First-principles data

[r2SCAN+rVV10] interface-adjacent O vacancy for o-HfO2(100) on a-SiO2, 5.0 Å into the amorphous SiO2 from interface 1, total charge 0, reaction: Si-Si + H2O → Si-OH + H-Si (remark: one path at one site in one model; may include a change elsewhere in the stack; the start differs between HSE06 and r2SCAN; not checked against measurements): forward activation energy = 1.24 eV
[LAK on r2SCAN geometries] amorphous 2:1:1 indium-gallium-zinc oxide, O atom (bonded to 1 Ga and 2 Zn; to 2 Ga and 2 Zn without the defect; 2.79 Å from the defect) at an O vacancy (charge 0; the missing O was bonded to 1 In, 2 Ga and 1 Zn; nearest metals Ga at 1.6 Å, Ga at 1.6 Å, In at 2.2 Å, Zn at 2.4 Å and In at 3.7 Å) (remark: such values missed their lab check; a learned potential made the glass): C_Q(¹⁷O) = -3.38 MHz
[r2SCAN+rVV10] amorphous Si52N56H16 (a model of Si-rich SiN:H at 13 at.% H concentration), reaction Si-H + HCl → Si-Cl + H2 of one molecule with one Si-H bond, at one 1.49 Å bond picked as typical, with the attacked Si bonded to 1 H, 1 N and 2 Si, and the leaving H to 1 Si, before the molecule comes (remark: the glass is a bond-switching model): attacked-Si Bader charge = 1.41 e, Bader charge on the leaving H atom = -0.66 e
[G0W0@ωB97X-D3(BJ)//ωB97X-D3(BJ)] gaseous Si(tBu)F3, name: (tert-butyl)trifluorosilane (remark: not checked against measurements): binding energy of occupied level 12, counted from the highest, with levels of like energy grouped = 20.2 eV, binding energy of occupied level 13, counted from the highest, with levels of like energy grouped = 22.9 eV, binding energy of occupied level 14, counted from the highest, with levels of like energy grouped = 26.0 eV, binding energy of occupied level 15, counted from the highest, with levels of like energy grouped = 37.5 eV, binding energy of occupied level 16, counted from the highest, with levels of like energy grouped = 38.3 eV